r2SCAN+rVV10 gives alpha′-NaV2O5 a formation energy of -2.6 eV/atom.
r2SCAN meta-GGA gives ordered Cs0.5K0.5Si in C2/c a volume of 37 Å³ per atom.
r2SCAN+U gives Mg4Co2GeO8 in P3m1 a computed band-gap energy of 2.4 eV.
DFT (PBE) gives Ta3Al2 in P4/mbm (no spin) a volume of 17 Å³ per atom.
r2SCAN meta-GGA gives CsTcO4 in Pnma a formation energy of -1.9 eV/atom.
HSEsol predicts that CdIn2Se4 in I-42m has a formation energy of -0.7 eV/atom.
DD-RSH-CAM, with the vacuum from r2SCAN predicts that vacancy-ordered double perovskite Cs2PdBr6 (111) has an ionization energy (IE) calculated with the DD-RSH-CAM hybrid functional of 7.50 eV and a depth of the DD-RSH-CAM conduction band minimum below the vacuum level of 4.71 eV.
HSE06 hybrid DFT gives double half-Heusler Ti2FeNiSb2 a computed band-gap energy of 1.1 eV.
r2SCAN+rVV10 gives NaFeSe2 in I-42d a volume of 26 Å³ per atom.
r2SCAN meta-GGA gives Be3P4O13 in P1 a computed smallest direct gap of 6.72 eV.
r2SCANh predicts that LiNO3 in R-3c has a computed band-gap energy of 4.8 eV.
r2SCAN+rVV10 gives Na2C2O4 in P21/c a crystallographic density D_x of 2.45 g/cc, an energy relative to competing phases of 19 meV per atom and a cohesive energy (E_coh) of 5.31 eV/atom.